Simulation summary

According to DFT (PBEsol), a two-dimensional (2D) nanosheet of BiSb$_{2}$ScSn$_{2}$Te$_{8}$ has a ΔE$_{mix}$ vs. isostructural 2D SnBiSbTe$_{4}$ and 2D SnScSbTe$_{4}$ of 2.555 meV per atom.